According to r2SCAN+rVV10, a free-standing (111) slab of monoclinic (P21/c) HfO2 with 5 cation layers (4 O replaced by NH on each surface per 49 Å² cell) (remark: not checked against measurements) has a bulk-referenced out-of-plane strain between cation planes 1 and 2 (labeled from the surface, two-face average) of -1.4 % and a bulk-referenced out-of-plane strain between cation planes 2 and 3 (labeled from the surface, two-face average) of 0.0 %.
According to r2SCAN+rVV10, a free-standing (001) slab of tetragonal (P42/nmc) ZrO2 with 6 cation layers (indexed with a = 3.6 Å, b = 3.6 Å, c = 5.2 Å, 2 × (O → 2 F) per 26 Å² surface cell on each side) (remark: not checked against measurements; it may have no barrier to the lower form; only metastable) has an interlayer relaxation between cation layers 1 and 2 relative to the bulk (numbered from the surface with the higher vacuum level) of 7.2 %, an interlayer relaxation between cation layers 2 and 3 relative to the bulk (numbered from the surface with the higher vacuum level) of -1.9 %, an interlayer relaxation between cation layers 3 and 4 relative to the bulk (numbered from the surface with the higher vacuum level) of -1.7 %, an interlayer relaxation between cation layers 4 and 5 relative to the bulk (numbered from the surface with the higher vacuum level) of -1.7 % and an interlayer relaxation between cation layers 5 and 6 relative to the bulk (numbered from the surface with the higher vacuum level) of 7.2 %.
At the r2SCAN+rVV10 level, a free-standing (-101) slab of monoclinic (P21/c) Hf0.5Zr0.5O2 with 8 cation layers (alternating Hf and Zr planes, 3 O replaced by NH per 35 Å² cell on each surface) (remark: not checked against measurements) shows a bulk-referenced out-of-plane strain between cation planes 1 and 2 (labeled from the surface, two-face average) of -20.7 %, a bulk-referenced out-of-plane strain between cation planes 2 and 3 (labeled from the surface, two-face average) of 2.2 %, a bulk-referenced out-of-plane strain between cation planes 3 and 4 (labeled from the surface, two-face average) of 1.6 % and a bulk-referenced out-of-plane strain between cation planes 4 and 5 (labeled from the surface, two-face average) of 0.9 %.
According to r2SCAN+rVV10, a free-standing (-201) film of 4 cation layers cut from θ (C2/m) Al2O3 (indexed on a 11.8 × 2.9 × 5.6 Å cell, bare) (remark: this method missed its lab check; the film left that phase as it relaxed, and what it became depends on the search) has a bulk-referenced out-of-plane strain between cation planes 1 and 2 (labeled from the surface, two-face average) of -10.4 % and a bulk-referenced out-of-plane strain between cation planes 2 and 3 (labeled from the surface, two-face average) of 2.7 %.
According to r2SCAN+rVV10, a free-standing (0001) film of 6 cation layers cut from wurtzite (P63mc) GaN (2×2 cell, with 3 × (NH2⁻ added on the positive face and H⁺ added on the negative face) per 35 Å² cell) (remark: not checked against measurements) has a deviation of the cation interplanar spacing d_1,2 from its bulk value (planes indexed from the surface with positive polarization charge) of 0.3 %, a deviation of the cation interplanar spacing d_2,3 from its bulk value (planes indexed from the surface with positive polarization charge) of -0.1 %, a deviation of the cation interplanar spacing d_3,4 from its bulk value (planes indexed from the surface with positive polarization charge) of -0.1 %, a deviation of the cation interplanar spacing d_4,5 from its bulk value (planes indexed from the surface with positive polarization charge) of -0.1 % and a deviation of the cation interplanar spacing d_5,6 from its bulk value (planes indexed from the surface with positive polarization charge) of 0.2 %.
At the r2SCAN+rVV10 level, a free-standing rutile (P42/mnm) TiO2(101) slab with 6 cation layers (2×1 cell, with 2 × (O replaced by 2 F) on each face per 50 Å² cell) (remark: not checked against measurements) shows a bulk-referenced out-of-plane strain between cation planes 1 and 2 (labeled from the surface, two-face average) of -1.0 %, a bulk-referenced out-of-plane strain between cation planes 2 and 3 (labeled from the surface, two-face average) of 1.5 % and a bulk-referenced out-of-plane strain between cation planes 3 and 4 (labeled from the surface, two-face average) of -1.2 %.